Computed values

* Pd7InGa2 [I4/mmm]: r2SCAN Ga 4s orbital occupancy per atom 1.2, E_F-referenced center of mass of the occupied Ga 4s partial DOS -6.91 eV, Ga 4p orbital occupancy per atom 2.0, E_F-referenced center of mass of the occupied Ga 4p partial DOS -3.39 eV
* PbTe3Tl4 [I4/mcm, tetragonal]: r2SCAN+rVV10 pressure coefficient of the band gap dE_g/dP -64.1 meV/GPa, computed band gap volume deformation potential 2.12 eV, computed rate of change of the minimum vertical gap with the natural logarithm of volume 2.12 eV, bulk modulus under hydrostatic loading 33.0 GPa
* Cr2FeO6Ti [P1, triclinic]: r2SCAN+U bulk modulus B_0 213 GPa
* CuPdRhSb [F-43m, cubic]: r2SCAN density of states at the Fermi level 0.55 per eV per atom
* B4CrEr [Pbam, orthorhombic]: r2SCAN smallest boron–boron separation d_min 1.72 Å, first-neighbor distance r(Cr–B) 2.26 Å, first-neighbor distance r(Er–B) 2.60 Å
* ClLaS [P21/c, monoclinic]: r2SCAN+rVV10 La 5d orbital occupancy per atom 1.7, La 4f orbital occupancy per atom 0.2, occupied La 4f band centre relative to the VBM -1.27 eV, S 3p orbital occupancy per atom 4.7, occupied S 3p band centre relative to the VBM -1.21 eV, Cl 3p orbital occupancy per atom 5.5
* PPd6Y2 [Fm-3m, cubic]: r2SCAN ratio of absorption cross-section to particle volume for a small sphere suspended in water at wavelengths of 400 to 700 nm 16 μm²/μm³, ratio of absorption cross-section to particle volume for a small sphere suspended in water at wavelengths of 700 to 1350 nm 10 μm²/μm³
* CFe2GaY [Cmcm, orthorhombic]: r2SCAN (remark: metallic, and in good metals electrons carry most of the heat) bulk modulus divided by modulus of rigidity 2.23, speed of sound (longitudinal) 5.55 km s⁻¹, transverse speed of sound 2.94 km s⁻¹, average acoustic velocity 3.29 km s⁻¹, T_Debye 403 K, minimum lattice contribution to the thermal conductivity 1.1 W/m·K